We ran SCAN on MoZrN2 (space group P-6m2) (-0.5% uniaxial strain along [1-100]) and found that its theoretical electronic band gap is 0.00 eV.